With r2SCAN meta-GGA, we obtain for a (010) slab of orthorhombic VCoSi (No. 62) (7.0 Å film) a vacuum work function of 4.79 eV. Calculations on the (110) surface of Ru2Pt2NiAl5 (P4mm) (6.5 Å film) with DFT (PBE) yield a vacuum work function of 4.71 eV. With DFT-LDA, we obtain for the (101) surface of CoNiSi4 (P4/mmm) (6.2 Å film) a vacuum work function of 5.09 eV. With DFT-LDA, we obtain for an aluminum-for-tin substitution in a sheet of NbSnS4 (25% Al) a vacuum work function of 5.95 eV. Calculations on a (110) slab of orthorhombic PtCuO2 (No. 53) (8.2 Å film) with DFT (PBEsol) yield a vacuum work function of 5.13 eV. Calculations on a (001) thin film of W (about 14 Å thick) with DFT (PBE) yield a vacuum work function of 3.56 eV. With r2SCAN meta-GGA, we obtain for a freestanding sheet of orthorhombic As (No. 64) (5 layers) a vacuum work function of 4.25 eV. Measurements on As (R-3m) find a work function of 4.9 eV (photoelectric). With DFT (PBE), we obtain for a (110) slab of cubic Mn3Al (No. 225) (6.1 Å film) (remark: not the ground state; doubtful: the run may have ended in a false, metastable or unconverged electronic or spin state) a vacuum work function of 4.79 eV. Calculations on Sb substituting for Se in a sheet of GeSe (1 in 18) with HSE06 hybrid DFT yield a vacuum work function of 4.70 eV. Calculations on a (110) slab of cubic ordered In0.5Ga0.5 (No. 221) (15.0 Å film) with DFT-LDA yield a vacuum work function of 4.27 eV. With DFT (PBE), we obtain for the (001) surface of TiCoSi (Pnma) (10.3 Å film) a vacuum work function of 3.75 eV. With DFT (PBE), we obtain for a (001) slab of monoclinic PdNiSi2 (No. 11) (17.5 Å film) a vacuum work function of 4.58 eV.